[mBJ] SnSiO₄ (#4), at 4.5 GPa: computed bandgap energy = 4.08 eV
[r2SCAN] ZrSiC₂ (#186): volume = 13.3 A^3/atom